First-principles data

With DFT-r2SCAN, we obtain for a Cl$_\text{O}$ center in MgO (space group Fm-3m) (defect charge of +1) a chlorine–magnesium distance for the 6 closest magnesium neighbors of 2.31 Å and a force constant k of the Cl–Mg stretch (6 nearest Mg atoms) of 5.4 eV/Å².